Calculated properties

r2SCAN predicts that ordered Ta0.5Nb0.5CuSi2 in P4mm, tetragonal has a room-temperature resistivity of 30.1 μΩ cm. r2SCAN gives ordered Mg0.25Cd0.25Zn0.5Te in I-42m, tetragonal a cell volume per atom of 31.4 Å3/atom. r2SCAN predicts that CaLaRhNi in Amm2, orthorhombic has a formation energy per atom of -0.40 eV atom⁻¹. r2SCAN gives LuYPd4Al2 in P-6m2, hexagonal a cell volume per atom of 18.4 Å3/atom. r2SCAN+SOC gives Pt3Cd in Cmmm (on the lattice of Pt3In) a DOS within ~0.2 eV of E_F of 0.735 states/eV per atom and a mean Fermi velocity ⟨v_F⟩ of 4.165 10⁵ m/s. HISS predicts that MgPb2SnS4 in P2/m, monoclinic (uniaxial strain ∥ [100]: +2.4%) has a theoretical minimum direct energy gap of 0.309 eV. PBEsol+D3(BJ) predicts that CuCl3 in C2/m (-3.6% uniaxial strain along [001], other dimensions held) has a maximum local spin moment of 0.002 μB. PBEsol predicts that Y2PtAg in Fm-3m, cubic has a DOS within ~0.2 eV of E_F of 0.668 states/eV per atom, a mean Fermi velocity ⟨v_F⟩ of 5.195 10⁵ m/s, an arithmetic mean of the Voigt and Reuss shear moduli of 33.40 GPa, an E_VRH of 90.09 GPa, an elastic tensor component C11 of 138.6 GPa and an elastic tensor component C12 of 79.50 GPa. HSE06 predicts that TiPdNiGa in F-43m, cubic (in the unit cell of TiPdNiAl) has a DOS within ~0.2 eV of E_F of 0.551 states/eV per atom, a spin polarization near the Fermi level of 8.30 % and a maximum local spin moment of 0.182 μB. r2SCAN gives kotulskite (PdTe) in P63/mmc (+2.4% uniaxial strain along [1-100]) a lowest zone-center optical phonon frequency (negative if imaginary) of 60.24 1/cm. HSE06 gives V6RuPd in Pm-3, cubic a formation energy per atom of -0.30 eV atom⁻¹. rev-vdW-DF2 predicts that PtAl4Si in P4/mmm, tetragonal has a DOS within ~0.2 eV of E_F of 0.284 states/eV per atom. r2SCAN gives TiTaNb2 in Fm-3m a DOS within ~0.2 eV of E_F of 1.771 states/eV per atom and a mean Fermi velocity ⟨v_F⟩ of 4.152 10⁵ m/s. PET-OMAD-S (machine-learned potential) gives Pb2CdSnS4 in Pmm2, orthorhombic a formation energy per atom of -0.52 eV atom⁻¹. PBEsol predicts that SnNi3Ge2 in P6/mmm, hexagonal has a cell volume per atom of 14.6 Å3/atom. HSEsol+SOC predicts that BaLa2SnO6 in R3 (on the lattice of SrLa2SnO6) has a lowest zone-center optical phonon frequency (negative if imaginary) of 104.4 1/cm. PET-MAD-S 1.6 (machine-learned potential) predicts that SrCaCu2 in Fm-3m has an incompressibility of 36 GPa. r2SCAN+D3(BJ) predicts that Cs3Cd2Cl7 in I4/mmm has a lowest zone-center optical phonon frequency (negative if imaginary) of 28.36 1/cm, a mean electronic dielectric constant ε_∞ of 2.931, a long-wavelength index of refraction (isotropic average) of 1.712 and an optical anisotropy Δn (n_e − n_o) of -0.018. PBEsol gives NbW2Pt3 in P4/mmm a formation energy per atom of -0.36 eV atom⁻¹. PBEsol+DMFT predicts that Zr2Ni2Sn in Cmmm (-0.75% biaxial strain in the (010) plane) has a largest persistent d-electron local moment in the paramagnet of 0.041 μB, a largest equal-time local magnetic moment of any d shell of 1.036 μB and an effective mass enhancement of 1.092. PBEsol predicts that ZnHg2O3 in Cc, monoclinic has a θ_D from the mean sound velocity of 194.8 K. r2SCAN predicts that baddeleyite-type NbNO in P2_1/c, monoclinic (+0.5% (010) biaxial strain) has a lowest zone-center optical phonon frequency (negative if imaginary) of 153.5 1/cm, a mean electronic dielectric constant ε_∞ of 9.366 and a long-wavelength index of refraction (isotropic average) of 3.060. r2SCAN predicts that ordered In0.375Ga0.625P0.25As0.75 in R3m, rhombohedral (at 2 gigapascals) has a lattice parameter along the a axis of 4.044 angstrom, a cell length c of 79.79 angstrom, a density of 5.309 g cm⁻³, a mean nearest-neighbor separation of 2.450 angstrom, a shortest bond length from P to its first coordination sphere of 2.350 angstrom and a longest center-to-vertex distance in the P coordination polyhedron of 2.532 angstrom. r2SCAN+D3(BJ)-ATM predicts that ordered K0.5Na0.5SbO2 in C2, monoclinic has a harmonic mean of the directional hole effective masses of 1.513 m_0. HSEsol+SOC gives Zr3AgAu5Al3 in Imm2, orthorhombic a cell volume per atom of 17.6 Å3/atom. r2SCAN+D3(BJ) gives FrCsKLaI6 in F-43m, cubic a cell volume per atom of 53.0 Å3/atom. PET-OMAD-S (machine-learned potential) gives YScB4 in Pmmm, orthorhombic ((1,1) superlattice) a cell volume per atom of 10.9 Å3/atom. MACE-MPA-0 (machine-learned potential) gives Ca2PbWO6 in C2/m, monoclinic a cell volume per atom of 15.0 Å3/atom. PBEsol predicts that BaSnO3 in R-3c has a formation energy per atom of -2.30 eV atom⁻¹. r2SCAN gives Cu4LiI5 in R-3m, rhombohedral a density of 6.194 g cm⁻³, a mean nearest-neighbor separation of 2.875 angstrom, a lattice parameter along the a axis of 4.079 angstrom, a cell length c of 49.98 angstrom and an avg. NN distance at the Cu site (6 neighbors) of 2.866 angstrom. MACE-MPA-0 (machine-learned potential) gives Sr2NbO4 in I4/mmm, tetragonal an arithmetic mean of the Voigt and Reuss shear moduli of 50.98 GPa, an E_VRH of 133.7 GPa, an elastic tensor component C11 of 226.7 GPa, an elastic tensor component C12 of 45.35 GPa, an elastic tensor component C13 of 78.87 GPa and an elastic tensor component C33 of 201.0 GPa. PBEsol predicts that NaLi2MoF6 in R-3 (-3% uniaxial strain along [0001]) has a maximum local spin moment of 1.910 μB, a strain energy E_s of 2.302 meV/atom and a uniaxial tensile stress (negative in compression) of -1.918 GPa.